Calculations on a Cl atom (in Cl3Hf; bonded to Hf; accepting an H bond from O; one of 3 alike) of the adsorbed product of the step O-H* + HfCl4 → O-HfCl3* + HCl on α-cristobalite SiO2(101) with 4.9 single silanols per nm² (coverage 0.61 per nm²) with PBEsol ΔSCF on r2SCAN+rVV10 geometries (remark: not checked against measurements; the product may have lower forms) yield a chemical shift ΔE_b of the chlorine 2p3/2 binding energy relative to chlorine bonded to hafnium in HfCl4 vapour of -1.29 eV.

With r2SCAN ΔSCF on r2SCAN+rVV10 geometries, we obtain for a Cl atom (bonded to 3 Ru of the surface; one of 3 alike) of reacted Si2Cl6 (split into ClSi (on Ru), 3 × Cl (on Ru) and Cl2Si (on Ru)) on bare (0001)-oriented ruthenium surface (surface concentration Γ = 0.99 nm⁻²) (remark: not checked against measurements; other products may be lower) a Cl 2p3/2 CLS vs. Si-bonded Cl in gas-phase Si2Cl6 (WF of the adsorbate-free surface added) of -2.53 eV, a Cl 2p3/2 XPS shift due to initial-state effects, relative to Si-bound Cl in Si2Cl6 vapor, after adding the work function of the surface without adsorbate of 0.71 eV and an electronic relaxation part of the work-function-corrected chlorine 2p3/2 XPS shift vs. Cl attached to Si in Si2Cl6 vapour (Φ of the adsorbate-free surface added) of -3.24 eV.